DFT results

| Compound | Symmetry | Case | Method | Result |
|---|---|---|---|---|
| orthorhombic Ca₂OF₂ | Cmmm, no. 65 | at 4.5 GPa | GLLB-SC | calculated electronic band gap 6.8 eV |
| LaSnPb2 | P4/mmm | - | DFT (PBE) | heat of formation -0.5 eV/atom |